Calculated properties

TiSiO4 (space group Cmmm); PBEsol (remark: doubtful); mean electronic relative permittivity 5.740; long-wavelength refractive index (mean over directions) 2.396
K3AlP2 (space group Ibam); r2SCAN (remark: doubtful); mean electronic relative permittivity 5.253; long-wavelength refractive index (mean over directions) 2.292
BeHgZn2S4 (space group R3m), +0.75% uniaxial strain along [1-100]; PBEsol (remark: doubtful); mean electronic relative permittivity 6.814; long-wavelength refractive index (mean over directions) 2.610
LuGaF6 (space group #148); EV93; mean electronic relative permittivity 2.119; long-wavelength refractive index (mean over directions) 1.456; birefringence (extraordinary less ordinary index) 0.008
K2YBiSe2S2 (space group #10); r2SCAN+D3(BJ)-ATM; mean electronic relative permittivity 5.873; long-wavelength refractive index (mean over directions) 2.424
RbLi2BiBr5Cl (space group #1); PBEsol; mean electronic relative permittivity 3.303; long-wavelength refractive index (mean over directions) 1.817
KCuCl2 (space group R-3m); r2SCAN; mean electronic relative permittivity 2.246; long-wavelength refractive index (mean over directions) 1.499; birefringence (extraordinary less ordinary index) 0.125
CdIn2SiP4 (space group #121); PBEsol (remark: doubtful); mean electronic relative permittivity 11.14; long-wavelength refractive index (mean over directions) 3.337